We ran rev-vdW-DF2 on PbSnS2 (Pmc21) and found that its relative energy E_rel (reference: Cm structure) is -9.98 meV/atom.